Simulation summary

According to ωB97M-V//ωB97X-D3(BJ), MgBr⁻ formation by gas-phase elimination of atomic Cl from MgClBr⁻ (remark: not checked against measurements) has a dissociation energy at 0 K of 4.08 eV.